Simulation summary

| compound | symmetry | functional | remark | energy of mixing from Ga3NPSb and Ga3NPBi in the Cm structure [meV/atom] |
|---|---|---|---|---|
| Bi1 Ga6 N2 P2 Sb1 | P1, triclinic | optB88-vdW | doubtful: it includes the strain energy of another functional's geometry | 3.942 |